Calculated properties

- HfZrO4 (space group Pc), C on O's site next to Si on Hf's site, polar orthorhombic phase, Hf and Zr in alternate (001) planes, charge -2, at a 4-fold site of O, C1 symmetry, local vibrational mode: the 3rd highest of 3: RPBE at r²SCAN's lattice (remark: its lab check passed, but had no case like this; the structure may be metastable in r2SCAN; may lie within the host's longitudinal optical band) harmonic frequency 778 cm⁻¹
- α-cristobalite SiO2(101) with 4.9 single silanols per nm², C atom (in C8H24GeO2SbSi2; bonded to 3 H and O; one of 2 alike) of the adsorbed product of the step O-Ge(OMe)3* + Sb(SiMe3)3 → O-Ge(OMe)2(Sb(SiMe3)2)* + SiMe3(OMe) (earlier: Ge(OMe)4 binds at O-H and loses OMe as MeOH), coverage 0.61 per nm²: r²SCAN on r²SCAN+rVV10 geometries (remark: the product may have lower forms; less sure, as electrons probably drifted into a level that the hole pulls down) Bader atomic charge q(C) in the core-hole final state, hole charge counted -0.55 e, change in adsorbate Bader electron population from the ground state to the core-hole state (overestimates electron transfer) 0.08
- a-InZnO (In:Zn = 2:1), O atom (bonded to 2 In and 1 Zn at 1.86 to 2.09 Å), non-defective cell, melt-quench realization 6: r²SCAN (remark: such values missed their lab check; a learned potential made the glass) ¹⁷O quadrupole coupling C_Q (eQV_zz/h) 3.91 MHz, EFG asymmetry parameter η 0.61
- chlorinated m-HfO2(-111) with 9.2 Cl/nm², reaction Hf(dmae)2* + Cl* + Hdmae(g) → Hf(dmae)3* + HCl(g) (dmae = 2-dimethylaminoethoxide) at a top Hf atom (originally bonded to 4 O and 3 Cl), A = 1.31 nm² per surface cell: r²SCAN+rVV10 (remark: not checked against measurements; includes the strain of a crowded layer; may include a rearrangement of the surface) energy of reaction for ligand uptake 0.01 eV
- corundum (Al2O3), Ca-La pair (Ca_Al–La_Al), charge -1, atom: O with 2 Al at 1.78 to 1.89 Å, 1 La at 2.12 Å and 1 Ca at 2.24 Å, 2.1 Å from the defect: r²SCAN ΔSCF (remark: such values missed their lab check) ΔBE(O 1s) vs. defect-free bulk -1.63 eV, initial-state contribution to the O 1s core-level shift relative to the perfect crystal -1.36 eV, final-state relaxation contribution to the O 1s BE shift from the perfect-lattice value -0.27 eV
- beta-Ga2O3, C-Li pair (C_O–Li_Ga), charge +2, on the O site with 3 Ga at 1.84 to 1.94 Å, the O site with 4 Ga at 1.87 to 2.07 Å and the Ga site with 6 O at 1.94 to 2.08 Å, atom: O with 1 C at 1.30 Å, 1 Ga at 2.01 Å and 1 Li at 2.25 Å, part of the defect: r²SCAN O Bader charge q (ground state) -1.30 e
- wurtzite AlN, Ir replacing Al (Ir_Al), spin-1/2 center with charge +1 and roughly C1 symmetry: PBEsol on HSE06 geometries net unpaired spin on all aluminum atoms combined 0.09 electrons, net unpaired spin on all iridium atoms combined 0.51 electrons, net unpaired spin on all nitrogen atoms combined 0.41 electrons
- inverse spinel Zn2SnO4 (space group P4122), Mo replacing Zn (Mo_Zn), Wyckoff 4a site, 6-fold coordinated by O, mean neighbour distance 2.13 Å: HSE Mo–O nearest-neighbour bond length for charge +4 1.78 Å, Δr(Mo) from the lattice site, q = +4 0.16 Å, Mo–O nearest-neighbour bond length for charge +3 1.91 Å, Δr(Mo) from the lattice site, q = +3 0.04 Å, Mo–O nearest-neighbour bond length for charge +2 1.98 Å, Δr(Mo) from the lattice site, q = +2 0.03 Å
- amorphous In-Zn oxide (In:Zn = 1:2), O atom (bonded to 1 In and 3 Zn; 3.47 Å from the defect) at an O vacancy (charge +2; the missing O was bonded to 1 In and 3 Zn; nearest metals Zn at 1.8 Å, In at 2.5 Å, Zn at 2.5 Å, Zn at 2.6 Å and In at 3.3 Å): LAK on r²SCAN geometries (remark: such values missed their lab check; a learned potential made the glass; includes a lasting rearrangement of the glass) ¹⁷O quadrupole coupling C_Q (eQV_zz/h) -0.86 MHz
- HfSiO4 (space group I41/amd), B on Si's site next to Y on Hf's site, charge -1, spin 1/2, about Cs symmetry, nucleus: O with 1 B at 1.49 Å and 2 Hf at 2.21 to 2.45 Å, 2.04 Å from the atom with the most spin: PBEsol on HSE06 geometries ¹⁷O isotropic hyperfine coupling constant -43.8 MHz, A_dip(¹⁷O) (A∥ = A_iso + 2A_dip) -68.7 MHz, net spin within the atom's Voronoi cell 0.436 electrons
- Cr_Al at the Σ3 (111)[1-10] STGB in CsCl-type RuAl, solute coverage of one atom per 0.62 nm²: RPBE (remark: not checked against measurements) energy change on moving the solute from a substitutional site in bulk RuAl to the most stable segregation site 0.03 eV
- OH-terminated monoclinic ZrO2(001) (7.5 bridging OH nm⁻²), loss peak (mostly the bend of OH bonded to two Zr) in the infrared difference spectrum (after less before, reacting groups only, field normal to the surface, 20 cm-1 line width) of the step O-H* + HfCl4 → O-HfCl3* + HCl, A_cell = 1.1 nm²: r²SCAN+rVV10 (remark: not checked against measurements; the product may have lower forms) IIR lost per cell (one line of equal height) 4.0 km/mol
- Si-I, C-Pt pair (C_Si–Pt_Si), lowest-energy configuration for each charge state: DD-r²SCAN lowest diagonal component of the elastic dipole tensor in its principal axes, for charge state -1 and a Fermi level at the valence band edge (positive if it swells the crystal) -25.3 eV, intermediate principal component of the defect elastic dipole in charge state -1, Fermi energy at the valence-band maximum, positive for a defect that expands the host -18.2 eV, maximum principal elastic dipole, charge -1, EF − E_VBM = 0 (positive for expansion) -7.3 eV
- zinc-blende GaP (space group F-43m), Cl replacing P (Cl_P), neutral, Cl relaxed off-center, defect concentration 1 × 10²⁰ cm⁻³: HSE06 (partly with r²SCAN force constants) + T-matrix and Boltzmann transport (remark: the same calculation in r2SCAN missed its lab check; rough, as an atom is too loosely held to be harmonic) mean inverse phonon lifetime at 0.5 THz from the defect mass difference alone 3.6e-05 ns⁻¹, mean inverse phonon lifetime at 1 THz from the defect mass difference alone 0.00062 ns⁻¹, mean inverse phonon lifetime at 1.5 THz from the defect mass difference alone 0.0037 ns⁻¹, mean inverse phonon lifetime at 2 THz from the defect mass difference alone 0.015 ns⁻¹, mean inverse phonon lifetime at 3 THz from the defect mass difference alone 0.16 ns⁻¹
- protolysis WOCl4 + CH3C(O)OH → WO(CH3C(O)O)Cl3 + HCl (gas phase): CCSD(T)//ωB97X-D3(BJ) (remark: the same calculation in ωB97M-V missed its lab check on activation energies; its basis overbinds saddles with such heavy atoms, so the barrier is probably too low) activation enthalpy at 298 K relative to the separated reactants on the singlet surface -19.0 kJ/mol
- 2H-MoSe2 (space group P63/mmc), interstitial Co: r²SCAN+rVV10 (remark: a lower state may be missing) number of singly occupied orbitals in the +1 charge state 2, number of singly occupied orbitals in the 0 charge state 1, number of singly occupied orbitals in the -1 charge state 0.0, m_loc(Co), q = +1, PAW-sphere projection 1.66 μ_B, m_loc(Co), q = 0, PAW-sphere projection 0.93 μ_B